First-principles data

| compound | space group | functional | result |
|---|---|---|---|
| Zr<sub>3</sub>Hf<sub>4</sub> | #176 | DFT-r2SCAN | bulk resistivity times mean free path along the axis where the product is largest 20.0 ×10⁻¹⁶ Ω m² |
| Y2CuGa2 | P4/mbm | DFT-r2SCAN | bulk resistivity times mean free path along the axis where the product is largest 20.8 ×10⁻¹⁶ Ω m²; spin polarization of the current 1 % |
| Ir<sub>6</sub>MoTa | #187 | DFT-r2SCAN | bulk resistivity times mean free path along the axis where the product is largest 13.0 ×10⁻¹⁶ Ω m² |
| Hg | Cmmm | DFT-r2SCAN | bulk resistivity times mean free path along the axis where the product is largest 14.7 ×10⁻¹⁶ Ω m² |
| Zn<sub>4</sub>Au<sub>3</sub>Mn | #12 | DFT-r2SCAN | bulk resistivity times mean free path along the axis where the product is largest 19.2 ×10⁻¹⁶ Ω m² |
| Sc2Nb2C3 | C2/m | DFT-r2SCAN | bulk resistivity times mean free path along the axis where the product is largest 29.3 ×10⁻¹⁶ Ω m² |
| La3CSe2 | C2/c | r2SCAN+rVV10 | bulk resistivity times mean free path along the axis where the product is largest 31.3 ×10⁻¹⁶ Ω m² |
| ZnAu<sub>4</sub>Mg<sub>2</sub>Sc | #166 | DFT-r2SCAN | bulk resistivity times mean free path along the axis where the product is largest 11.6 ×10⁻¹⁶ Ω m² |
| AlPt<sub>3</sub>Hf | #12 | DFT-r2SCAN | bulk resistivity times mean free path along the axis where the product is largest 30.3 ×10⁻¹⁶ Ω m² |
| GaAuSrBa | #38 | DFT-r2SCAN | bulk resistivity times mean free path along the axis where the product is largest 48.0 ×10⁻¹⁶ Ω m² |
| δ-molybdenum mononitride | #186 | DFT-r2SCAN | bulk resistivity times mean free path along the axis where the product is largest 18.6 ×10⁻¹⁶ Ω m² |
| AuPtMgLa | #160 | DFT-r2SCAN | bulk resistivity times mean free path along the axis where the product is largest 27.4 ×10⁻¹⁶ Ω m² |
| ZrTa2Pd9 | I4/mmm | DFT-r2SCAN | bulk resistivity times mean free path along the axis where the product is largest 36.8 ×10⁻¹⁶ Ω m² |
| Pd2Pt5Sn | Pbam | DFT-r2SCAN | bulk resistivity times mean free path along the axis where the product is largest 15.3 ×10⁻¹⁶ Ω m² |
| Al<sub>4</sub>Cu<sub>3</sub>PdLa<sub>2</sub> | #115 | DFT-r2SCAN | bulk resistivity times mean free path along the axis where the product is largest 19.6 ×10⁻¹⁶ Ω m² |
| PdY<sub>3</sub> | #62 | DFT-r2SCAN | bulk resistivity times mean free path along the axis where the product is largest 41.8 ×10⁻¹⁶ Ω m²; spin polarization of the current -10 % |